| Formula | Symmetry | System | Method | Remark | E_form [eV per atom] |
|---|---|---|---|---|---|
| AgGaSeTe | I212121 | - | SevenNet-l3i5+D3(BJ) (machine-learned potential) | - | -0.3 |
| Cs2LiBiCl6 | P4/mmm | - | PBE | - | -1.7 |
| Fe2PtNi | R-3m | - | PBEsol | - | 0.0 |
| TaYPb2F12 | C222 | - | BLYP | doubtful: it includes the strain energy of another functional's geometry | -3.3 |
| ZnPtTaTi | P4mm | - | PBEsol | - | -0.3 |
| Cd2SnTe3 | I4/mmm | - | r2SCAN | doubtful: it includes the strain energy of another functional's geometry | -0.4 |
| PtHgIn | P3m1 | P3m1 order with 67% unlike pairs | LDA | doubtful: it includes the strain energy of another functional's geometry | -0.2 |
| Pb2RbTlI6 | P4/mmm | - | PBE | doubtful: it includes the strain energy of another functional's geometry | -0.9 |
| Mg5ZnSSe5 | Pm | - | PBEsol | doubtful: it includes the strain energy of another functional's geometry | -1.1 |
| TaWS4 | P-3m1 | - | r2SCAN | doubtful: it includes the strain energy of another functional's geometry | -1.0 |
| NbTaS5 | Amm2 | - | SevenNet-0 (machine-learned potential) | doubtful: it relaxed to a cell whose proportions differ from the given one's by over 8% | -0.7 |
| TaFeO2Se2 | P2/m | - | LAK | doubtful: it includes the strain energy of another functional's geometry | -1.4 |